DFT results

orthorhombic N2 Si1 Sr1 (Cmce, orthorhombic), (010) facet / r²SCAN / ionization energy: 1.92 eV
wolframite-type NaScW2O8, (010) facet / r²SCAN / ionization energy: 7.60 eV